Crystal	System	Theory	Remark	Result
amorphous SiO2 with 4.1 OH/nm²	reaction O-[C4H12NSi]* + Hf(NEtMe)4 → O-Hf(NEtMe)3* + [C4H12NSi]NEtMe (Hf(NEtMe)4 = tetrakis(ethylmethylamido)hafnium) at a full inhibitor layer of bis(dimethylamino)dimethylsilane (bound by SiMe2(NMe2)2 + H* → SiC4H12N* + C2H7N; 2.1 per nm²), 1.45 nm² surface unit cell, gas-phase pressure of 10 Pa	transition-state theory on rev-vdW-DF2//r²SCAN+rVV10	not checked against measurements; an unconfirmed saddle; one patch of a glass that a learned potential made; the separated products may be too high; the slab has a lower form; with estimated vibrations	log10 of the net turnover frequency in s⁻¹ at 150 °C, neglecting competing reactions -29.5; log10 of the net turnover frequency in s⁻¹ at 250 °C, neglecting competing reactions -25.4; log10 of the net turnover frequency in s⁻¹ at 350 °C, neglecting competing reactions -22.5
amorphous Al2O3 with 7.2 OH/nm²	reaction O-H* + Mo(NtBu)2(NMe2)2 → O-Mo(NtBu)2(NMe2)* + HNMe2 (Mo(NtBu)2(NMe2)2 = bis(tert-butylimido)bis(dimethylamido)molybdenum) at a full inhibitor layer of (dimethylamino)trimethylsilane (bound by SiMe3(NMe2) + H* → SiC3H9* + C2H7N; 2.7 per nm²), less one molecule per cell,, 1.11 nm² surface unit cell, gas-phase pressure of 10 Pa	transition-state theory on optB88-vdW//r²SCAN+rVV10	not checked against measurements; a surface atom is drawn up, over an unknown barrier; crowded by its periodic images; from a constrained structure, not a true saddle; one patch of a glass that a learned potential made; the slab has a lower form; the true top may be higher; with estimated vibrations	log10 of the net turnover frequency in s⁻¹ at 150 °C, neglecting competing reactions -0.7; log10 of the net turnover frequency in s⁻¹ at 250 °C, neglecting competing reactions -0.8; log10 of the net turnover frequency in s⁻¹ at 350 °C, neglecting competing reactions -1.6
amorphous Ta2O5 with 4.7 OH/nm²	reaction O-[C4H12NSi]* + HfCl4 → O-HfCl3* + [C4H12NSi]Cl at a full inhibitor layer of bis(dimethylamino)dimethylsilane (bound by SiMe2(NMe2)2 + H* → SiC4H12N* + C2H7N; 3.1 per nm²), 1.27 nm² surface unit cell, gas-phase pressure of 10 Pa	transition-state theory on optB88-vdW//r²SCAN+rVV10	not checked against measurements; one patch of a glass that a learned potential made; the slab has a lower form; with estimated vibrations	log10 of the net turnover frequency in s⁻¹ at 150 °C, neglecting competing reactions -16.9; log10 of the net turnover frequency in s⁻¹ at 250 °C, neglecting competing reactions -14.0; log10 of the net turnover frequency in s⁻¹ at 350 °C, neglecting competing reactions -12.0
amorphous HfO2 with 6.7 OH per nm²	reaction [C5H13O2Si]* + Ru(tmm)(CO)3 → [C5H13O2Si]Ru(tmm)(CO)2* + CO (Ru(tmm)(CO)3 = tricarbonyl(trimethylenemethane)ruthenium) at a full inhibitor layer of trimethoxy(propyl)silane (bound by Si(nPr)(OMe)3 + H* → SiC5H13O2* + CH4O; 2.5 per nm²), 1.19 nm² cell, gas at 10 Pa	transition-state theory on optB88-vdW//r²SCAN+rVV10	not checked against measurements; one patch of a glass that a learned potential made; with estimated vibrations	log10 of the net turnover frequency in s⁻¹ at 150 °C, neglecting competing reactions -13.9; log10 of the net turnover frequency in s⁻¹ at 250 °C, neglecting competing reactions -11.3; log10 of the net turnover frequency in s⁻¹ at 350 °C, neglecting competing reactions -9.6
clean Co(0001) surface	reaction MoO2Cl2 → MoO2Cl* + Cl* at a full inhibitor layer of (dimethylamino)trimethylsilane (bound by SiMe3(NMe2) → SiC5H14N* + ½ H2; 2.0 per nm²), less one molecule per cell,, 1.47 nm² surface unit cell, gas-phase pressure of 10 Pa	transition-state theory on rev-vdW-DF2//r²SCAN+rVV10	not checked against measurements; an upper limit; with estimated vibrations	log10 of the net turnover frequency in s⁻¹ at 250 °C, neglecting competing reactions 4.2; log10 of the net turnover frequency in s⁻¹ at 400 °C, neglecting competing reactions 4.2; log10 of the net turnover frequency in s⁻¹ at 550 °C, neglecting competing reactions 4.0
amorphous Si3N4 with 4.3×10¹⁴ cm⁻² NH2 and 4.3×10¹⁴ cm⁻² NH	reaction [C4H6O2]H* + RuO4 → [C4H6O2]ORuO2(OH)* at a full inhibitor layer of butanoic acid (bound by nPrCOOH + NH2* → C4H7O2* + NH3; 4.3 per nm²), less one molecule per cell,, 1.16 nm² surface unit cell, gas-phase pressure of 10 Pa	transition-state theory on r²SCAN+rVV10	not checked against measurements; its edge-sharing tetrahedra may be unusually reactive; one patch of a glass that a learned potential made; the slab has a lower form; with estimated vibrations	log10 of the net turnover frequency in s⁻¹ at 150 °C, neglecting competing reactions -6.0; log10 of the net turnover frequency in s⁻¹ at 250 °C, neglecting competing reactions -4.7; log10 of the net turnover frequency in s⁻¹ at 350 °C, neglecting competing reactions -4.0
clean Mo(110) surface	reaction CH3S* + H2 → MeSH + H* at a full inhibitor layer of methanethiol (bound by MeSH → CH3S* + ½ H2; 7.8 per nm²), 1.54 nm² surface unit cell, gas-phase pressure of 10 Pa	transition-state theory on optB88-vdW//r²SCAN+rVV10	r2SCAN+rVV10 missed its lab check on layers' densities and losses; the loss may only thin the layer	log10 of the net turnover frequency in s⁻¹ at 150 °C, neglecting competing reactions -10.4; log10 of the net turnover frequency in s⁻¹ at 250 °C, neglecting competing reactions -8.0; log10 of the net turnover frequency in s⁻¹ at 350 °C, neglecting competing reactions -6.4; log10 of the net turnover frequency in s⁻¹ at 450 °C, neglecting competing reactions -5.2
bare Ru(0001)	reaction [C5H14NSi]* + Ru(EtCp)2 → EtCp* + [C5H14NSi]Ru(EtCp)* (Ru(EtCp)2 = bis(ethylcyclopentadienyl)ruthenium) at a full inhibitor layer of (dimethylamino)trimethylsilane (bound by SiMe3(NMe2) → SiC5H14N* + ½ H2; 1.9 per nm²), 1.57 nm² cell, gas at 10 Pa	transition-state theory on optB88-vdW//r²SCAN+rVV10	not checked against measurements; from a constrained structure, not a true saddle; the final products' energy is unknown; with estimated vibrations	log10 of the net turnover frequency in s⁻¹ at 150 °C, neglecting competing reactions -48.4; log10 of the net turnover frequency in s⁻¹ at 250 °C, neglecting competing reactions -39.5; log10 of the net turnover frequency in s⁻¹ at 350 °C, neglecting competing reactions -33.4
clean Cu(111) surface	reaction SiH3(NiPr2) → SiH2(NiPr2)* + H* (SiH3(NiPr2) = (diisopropylamino)silane) at a full inhibitor layer of butanethiol (bound by BuSH → C4H9S* + ½ H2; 6.1 per nm²), 1.48 nm² surface unit cell, gas-phase pressure of 10 Pa	transition-state theory on optB88-vdW//r²SCAN+rVV10	not checked against measurements; a surface atom is drawn up, over an unknown barrier; from a constrained structure, not a true saddle; the final products' energy is unknown; with estimated vibrations	log10 of the net turnover frequency in s⁻¹ at 150 °C, neglecting competing reactions -33.5; log10 of the net turnover frequency in s⁻¹ at 250 °C, neglecting competing reactions -27.3; log10 of the net turnover frequency in s⁻¹ at 350 °C, neglecting competing reactions -23.1
Cu2O(100) with 5.6 bridging OH/nm² (model of native copper oxide)	reaction HfI4 → HfI3* + I* (with one of the surface's OH pulled off it and onto the Hf in the product's settled form), 1.43 nm² surface unit cell, gas-phase pressure of 10 Pa	transition-state theory on r²SCAN+rVV10	this method missed its lab check on sticking probabilities; a lower path may exist; includes a rearrangement of the surface; the saddle covers only part of the step	log10 of the net turnover frequency in s⁻¹ at 150 °C, neglecting competing reactions 4.0; log10 of the net turnover frequency in s⁻¹ at 250 °C, neglecting competing reactions 3.9; log10 of the net turnover frequency in s⁻¹ at 350 °C, neglecting competing reactions 3.9; log10 of the net turnover frequency in s⁻¹ at 450 °C, neglecting competing reactions 3.9
clean W(110) surface	reaction [S]* + Zr(NMe2)4 → NMe2* + [S]Zr(NMe2)3* (Zr(NMe2)4 = tetrakis(dimethylamido)zirconium) at a full inhibitor layer of butanethiol (bound by BuSH → C4H9* + S* + ½ H2; 2.7 per nm²), 1.48 nm² surface unit cell, gas-phase pressure of 10 Pa	transition-state theory on r²SCAN+rVV10	not checked against measurements; from a constrained structure, not a true saddle; the product can fall back, so it assumes a further step that takes 1 s; with estimated vibrations	log10 of the net turnover frequency in s⁻¹ at 150 °C, neglecting competing reactions -15.5; log10 of the net turnover frequency in s⁻¹ at 250 °C, neglecting competing reactions -16.5; log10 of the net turnover frequency in s⁻¹ at 350 °C, neglecting competing reactions -17.1
clean TiN(100)	reaction Ru(tmm)(CO)3 → Ru(tmm)(CO)2* + CO* (Ru(tmm)(CO)3 = tricarbonyl(trimethylenemethane)ruthenium) at a full inhibitor layer of 1-hexyne (bound by BuCCH → C6H9* + ½ H2; 5.6 per nm²), 1.78 nm² surface unit cell, gas-phase pressure of 10 Pa	transition-state theory on optB88-vdW//r²SCAN+rVV10	not checked against measurements; a higher saddle may lie on the way; a spectator ligand has slipped on or left its metal; an unconfirmed saddle; its electronic state is in doubt; the inhibitors move aside, over an unknown barrier; the product can fall back, so it assumes a further step that takes 1 s; with estimated vibrations	log10 of the net turnover frequency in s⁻¹ at 150 °C, neglecting competing reactions -29.7; log10 of the net turnover frequency in s⁻¹ at 250 °C, neglecting competing reactions -26.6; log10 of the net turnover frequency in s⁻¹ at 350 °C, neglecting competing reactions -24.5
dimerized Si(100)-(2×1) slab bearing one OH per dimer along one side of the row and one H per dimer along the other	reaction Mo(CO)6 → Mo(CO)5* + CO, 1.18 nm² surface unit cell, gas-phase pressure of 10 Pa	transition-state theory on rev-vdW-DF2//r²SCAN+rVV10	this method missed its lab check on sticking probabilities	log10 of the net turnover frequency in s⁻¹ at 150 °C, neglecting competing reactions -11.6; log10 of the net turnover frequency in s⁻¹ at 250 °C, neglecting competing reactions -9.4; log10 of the net turnover frequency in s⁻¹ at 350 °C, neglecting competing reactions -7.9; log10 of the net turnover frequency in s⁻¹ at 450 °C, neglecting competing reactions -6.8
Mo native oxide, modeled as a-MoO3 with 4.1 OH/nm²	reaction Hf(OiPr)4 → Hf(OiPr)3* + OiPr* (Hf(OiPr)4 = tetraisopropoxohafnium), 1.46 nm² surface unit cell, gas-phase pressure of 10 Pa	transition-state theory on r²SCAN+rVV10	this method missed its lab check on sticking probabilities; crowded by its periodic images; from a constrained structure, not a true saddle; includes a rearrangement of the surface; one patch of a glass that a learned potential made; the product can fall back, so it assumes a further step that takes 1 s; with estimated vibrations	log10 of the net turnover frequency in s⁻¹ at 150 °C, neglecting competing reactions 1.1; log10 of the net turnover frequency in s⁻¹ at 250 °C, neglecting competing reactions 0.7; log10 of the net turnover frequency in s⁻¹ at 350 °C, neglecting competing reactions -1.7; log10 of the net turnover frequency in s⁻¹ at 450 °C, neglecting competing reactions -3.9
unpassivated (010)-oriented NiSi (Pnma axes, with b the smallest lattice constant)	reaction MoCl5 → MoCl4* + Cl* at a full inhibitor layer of aniline (bound by aniline → C6H6N* + H*; 2.7 per nm²), 1.13 nm² surface unit cell, gas-phase pressure of 10 Pa	transition-state theory on rev-vdW-DF2//r²SCAN+rVV10	not checked against measurements; an unconfirmed saddle; the product can fall back, so it assumes a further step that takes 1 s; the slab has a lower form; with estimated vibrations	log10 of the net turnover frequency in s⁻¹ at 250 °C, neglecting competing reactions 1.4; log10 of the net turnover frequency in s⁻¹ at 400 °C, neglecting competing reactions 1.0; log10 of the net turnover frequency in s⁻¹ at 550 °C, neglecting competing reactions -1.0
amorphous WO3 with 4.1 OH per nm² (a model of tungsten's native oxide)	reaction MoO2Cl2 → MoO2Cl* + Cl*, 1.46 nm² cell, gas at 10 Pa	transition-state theory on rev-vdW-DF2//r²SCAN+rVV10	this method missed its lab check on sticking probabilities; one patch of a glass that a learned potential made; the product can fall back, so it assumes a further step that takes 1 s; the saddle may be that of another motion; with estimated vibrations	log10 of the net turnover frequency in s⁻¹ at 150 °C, neglecting competing reactions -9.1; log10 of the net turnover frequency in s⁻¹ at 250 °C, neglecting competing reactions -10.0; log10 of the net turnover frequency in s⁻¹ at 350 °C, neglecting competing reactions -10.6; log10 of the net turnover frequency in s⁻¹ at 450 °C, neglecting competing reactions -11.1